Calculated properties

Task: estimate the DFT-r2SCAN result for I2O18Te3Zr (space group P-3, #147).
Answer: density 5.88 g/cm³, energy above competing phases 75 meV/atom and cohesive energy 3.70 eV/atom

Q: What does DFT-r2SCAN give for Lu2MnPt2 (space group P4/mbm, #127)?
A: The magnetic moment is 0.00 μB/atom.